Computed values

ZrWN2 (P-6m2), 4 + 4 superlattice
functional: PBEsol
density of states within about 0.4 eV of the Fermi level: 0.415 states/eV per atom

AgCuNiSn (Pm), 2 + 2 superlattice
functional: LDA
density of states within about 0.4 eV of the Fermi level: 0.441 states/eV per atom